Computed values

NbC(10-10) (space group No. 194), 5.4-Å-thick slab | DFT (PBE) | DOS within ~0.2 eV of EF 0.444 states/eV per atom